Compound  Symmetry  Case  Method  Remark  Result
hydroxylated monoclinic HfO2 (-111) facet with 2.3 terminal OH and 2.3 μ-OH groups per nm²  -  C atom (in C9H16HfN2; bonded to 3 H and N; one of 3 alike) of the adsorbed product of the step O-Hf(C5H5)(NMe2)2* + O → O-Hf(C5H5)(NMe2)(NMeCH2)* + OH (earlier: HfCp(NMe2)3 binds at O-H and loses NMe2 as HNMe2), 0.76 nm⁻² coverage  r2SCAN+rVV10  the product may have lower forms  C-H bond length (min) 1.09 Å; maximum C–H bond length 1.10 Å; C-N bond distance 1.48 Å; z coordinate relative to the highest non-hydrogen atom of the slab without adsorbate 1.7 Å
bare (110) surface of InAs  -  band of the symmetric N-C stretch of CH3 bonded to N (one mode per cell) at the reacting site after the step SiMe3(NMe2) → SiMe3* + NMe2*, 1.6 nm² surface cell  DFT-PBEsol  not checked against measurements; the product may have lower forms; rough, from few k-points  infrared intensity per cell, sum of the two in-plane polarizations 160 km/mol
pristine copper (111) substrate  -  surface Cu atom (bonded to 9 Cu, and to Si of the adsorbate; level with the adsorbate-free surface's top heavy atom; one of 2 alike) beside the adsorbed product of the step SiH3* → SiH2* + H* (earlier: SiH4 dissociates at its bond to H), 1.14 nm⁻² coverage  r2SCAN+rVV10  the product may have lower forms  lower end of the Cu–Cu bond-length range 2.45 Å; longest Cu-Cu bond distance 2.64 Å; copper–silicon bond distance to the adsorbate 2.27 Å
reaction of HF with Si(GeH3)(OH)2–GeH3 (model compound for SiGe) that cleaves the Si–Ge linkage in aqueous solution  -  no added explicit water, 1 mol L⁻¹ etchant, direct reaction path bypassing any adduct  ωB97M-V/C-PCM//B3LYP-D4  this method missed its lab check  ΔG of the reactant complex vs. separated reactants (25 °C) 6.2 kJ mol⁻¹; Gibbs free energy of the transition state (Si–F formation, Si–Ge cleavage and H transfer) relative to the separated reactants at 25 °C 164.1 kJ mol⁻¹; Gibbs energy ΔG of the post-reactive complex relative to the reactants at infinite separation (25 °C) -114.5 kJ mol⁻¹
cubic InP  #216  pair made of indium-site boron and a hydrogen interstitial defect, charge +1, atom: P with 1 H at 1.42 Å and 3 In at 2.56 Å, 1.4 Å from the defect  PBEsol ΔSCF on r2SCAN geometries  such values missed their lab check, which had only other elements; one k-point can split like atoms by about 0.3 eV  P 2p core-level shift relative to the perfect crystal 0.55 eV
O interstitial near the Al2SiO5/GaN(0001) interface  -  0.0 Å into the amorphous Al2SiO5 from interface 2, the N face, (000-1), of GaN against Al2SiO5, bonded to 1 Al + 3 Ga at charge +2, bonded to 1 Ga + 2 Si at charge -2, Fermi level at the VBM of GaN, against O2 molecules  DFT-HSE06  one site in one model; not checked against measurements  E_f (q = 0) -0.20 eV; E_f (q = -1) 2.74 eV; E_f (q = -2) 5.02 eV
cleavage of the Si–O bond by aqueous OH⁻ in the SiF3-OSi(OH)3 cluster model of SiO2  -  1 further explicit water, etchant at 1 mol/L, a second alternative to the lowest path found, associative path  ωB97M-V/SMD//B3LYP-D4  this method missed its lab check; with so few waters the barrier may be far off  largest free energy barrier at 25 °C measured from the reactants or any preceding minimum 98.9 kJ mol⁻¹
hydroxylated alpha-Al2O3 (0001) carrying 15.3 × 10¹⁴ bridging OH/cm²  -  band of the rock of CH3 bonded to Al (the higher in wavenumber of 2 such; 2 modes per cell) at the reacting site after the step O-SiMe3* + AlMe3 → O-AlMe2* + SiMe4 (earlier: SiMe3(NMe2) binds at O-H and loses NMe2 as HNMe2), 1.4 nm² surface cell  r2SCAN+rVV10  such values missed their lab check in r2SCAN+rVV10; the product may have lower forms  intensity-weighted harmonic frequency ΣI_iω_i/ΣI_i 727 1/cm
amorphous Ga2O3  -  O atom (bonded to 4 Ga; to 3 Ga without the defect; 3.49 Å from the defect) at an O vacancy with one H 2.9 Å away (charge -1; as H on metal; the missing O was bonded to 3 Ga; the metals nearest to the vacant site are Ga at 1.3 Å, Ga at 1.6 Å, Ga at 2.6 Å, Ga at 3.5 Å and Ga at 3.5 Å)  LAK on r2SCAN geometries  such values missed their lab check; a learned potential made the glass; metals trap two of the electrons  oxygen-17 quadrupolar coupling C_Q 2.44 MHz
amorphous 4:2:3 indium-gallium-zinc oxide  -  O atom (bonded to 2 In and 1 Ga; 3.28 Å from the defect) at an O vacancy with one H 3.5 Å away (charge -1; as H on metal; the missing O was bonded to 3 In and 1 Zn; the metals nearest to the vacant site are In at 1.9 Å, In at 2.2 Å, In at 2.2 Å, In at 2.4 Å and Zn at 2.9 Å)  DFT-r2SCAN  such values missed their lab check; a learned potential made the glass; it may ionize in a larger cell; metals trap two of the electrons, and in HSE06 such forms are almost never as stable as charge +1  oxygen-17 quadrupolar coupling C_Q 5.18 MHz; quadrupolar asymmetry parameter ηQ 0.21
gas-phase ligand exchange Rh(Me-amd)(CO)2 + SiH2Cl2 → RhCl(CO)2 + SiH2ClN(C(CH3)(NCH3))(CH3)  -  Me-amd: N,N'-dimethylacetamidinate  transition-state theory with Eckart tunneling on ωB97M-V//ωB97X-D3(BJ)  not checked against measurements; a lower saddle may exist  log10 of the fraction of collisions leading to reaction at 100 °C (high-pressure limit) -9.6; log10 of the fraction of collisions leading to reaction at 200 °C (high-pressure limit) -9.1; log10 of the fraction of collisions leading to reaction at 300 °C (high-pressure limit) -8.7; log10 of the fraction of collisions leading to reaction at 400 °C (high-pressure limit) -8.4
Janus monolayer Sn2SeTe of SnS type with Sn–Se in the top sublayer and Sn–Te in the bottom sublayer  -  geometry optimization started from a polar phase  DFT-r2SCAN  not checked against measurements  effective charge per metal atom averaged over the polar displacement 5.0 e
diamond cubic Si  -  pair made of substitutional tellurium and an oxygen interstitial defect, total spin moment of 0 μB in the +2 charge state and 1 μB in the +1 charge state  DD-r2SCAN  such barriers missed their lab check, and real ones can be far lower  Eb (Marcus), electron capture, q = +2 1.02 eV; classical hole-capture energy barrier from the crossing of the configuration-coordinate curves, initial charge +1 2.50 eV
4H-SiC (11-20), clean  -  Cl atom (in BCl2; bonded to B) of reacted BCl3 (split into BCl2 (on C and Si) and Cl (on Si)), 0.93 nm⁻² coverage  r2SCAN on r2SCAN+rVV10 geometries  other products may be lower; less sure, as electrons probably drifted into a level that the hole pulls down  net Bader charge of the core-ionized chlorine atom, core-hole charge included 0.00 e; increase in the adsorbate's Bader electron population with the core hole (an overestimate of the charge transfer) 0.36
surface reaction cyclo[CH2CH2CH2CH2CH2](ads) → cyclo[CH2CH2CH2CH2CH](ads) + H(ads) on RuAl(110) with mixed Al/Ru termination  -  -  optB88-vdW//rev-vdW-DF2  the same calculation in rev-vdW-DF2 missed its lab check  ETS − EIS, with the adsorbed reactant as initial state 0.80 eV; transition-state energy referenced to the vapor-phase reactant 0.01 eV
interstitial O near the interface of amorphous SiO2 on monolayer MoS2  -  0.1 Å into the monolayer MoS2 from interface 1, bonded to 1 S at charge 0, bonded to 1 S at charge -2, Fermi level at the VBM of monolayer MoS2, against O2 molecules  r2SCAN+rVV10  one site in one model; includes a wider rearrangement of the stack; not converged with the cell's size; not checked against measurements  E_f (q = -2) 3.20 eV